formula & symmetry & case & functional & formation energy E_f [eV] \\
\hline
tetragonal ScHfZr2 & P4/mmm & neutral Zr on the Hf site (ZrHf), 32-atom supercell, elemental reference states & DFT (r2SCAN) & -0.08 \\